[DFT-r2SCAN] monoclinic AsF4K in C2, #5, biaxial ε_∥ = +0.75%, (001) plane: cell volume per atom = 17.1 Å³ per atom
[DFT-HSE06] rhombohedral InN2Sc in R3m, #160, biaxial ε_∥ = -0.5%, (0001) plane: computed energy band gap = 2.24 eV